We ran transition-state theory on optB88-vdW//r²SCAN+rVV10 on trichloro(cyclopentadienyl)hafnium adsorbed on β-Si<sub>3</sub>N<sub>4</sub>(0001) with 6.0 OH/nm² and 6.0 NH/nm² (cell footprint 1.50 nm², gas pressure set to 10 Pa) (remark: not checked against measurements; includes a surface proton's move; the slab has a lower form) and found that its log10 of the equilibrium site occupancy (fraction of sites) by the intact molecule at 250 °C, neglecting reactions is -3.5. We ran transition-state theory on rev-vdW-DF2//r²SCAN+rVV10 on bis(tert-butylimido)bis(dimethylamido)molybdenum adsorbed on a full inhibitor layer of trimethoxy(propyl)silane (bound by Si(nPr)(OMe)3 → SiC5H13O2* + CH2O* + ½ H2; 2.0 per nm²), less one molecule per cell, on bare W(110) (1.48 nm² cell, gas at 10 Pa) (remark: not checked against measurements; the reference layer relaxed to a lower form; with estimated vibrations) and found that its log10 of the equilibrium site occupancy (fraction of sites) by the intact molecule at 250 °C, neglecting reactions is -5.6.